{"compound": "BiNbC2", "space_group": "P63mc, hexagonal", "method": "PBE+D3(BJ)", "CBM effective mass [m_e]": 0.46}